DFT results

According to WC, Cr_{Mn} in tetragonal V2MnO4 (space group I4_1/amd, tetragonal) (1 of 4 replaced) (remark: not the ground state) has an average DOS within approximately ±0.4 eV of the Fermi level of 0.638 states/eV per atom, a spin polarization ratio near the Fermi energy of 82.96 %, a total magnetization of the cell of 34.52 μ_B and a largest on-site spin moment of 4.449 μ_B.